MoO3 (#191) by r²SCAN -> formation enthalpy -2.0 eV/atom; vs measured: MoO3 (molybdite, Pnma): formation enthalpy -1.931 eV/atom (298 K)
Sn2GeSe6 (P-31m), sheet, 2 layers by HSE06@PBE -> EA 5.3 eV
Nb6PbSn (#200), In substitutional on Sn, substituted fraction x = 1/4 by optB88-vdW (remark: doubtful) -> average DOS within approximately ±0.4 eV of the Fermi level 1.111 states/eV per atom
cristobalite-type BPO4 (#82) by PBE0@PBE -> computed max. energy gap near EF 10.35 eV, computed electronic gap between occupied and empty levels 10.35 eV